compound  space group  method  σ_abs/V for a small spherical nanoparticle in water at λ = 400–700 nm [μm²/μm³]  σ_abs/V for a small spherical nanoparticle in water at λ = 700–1350 nm [μm²/μm³]
Zn12Bi  I4/mmm  r2SCAN  4.7  1.2
Sc2IrCuGa4  Amm2  r2SCAN  14  5.2
Y5BiTe5  C2/m  r2SCAN+rVV10  7.9  15
Ca4Ag3Au  P4/mmm  r2SCAN  45  7.4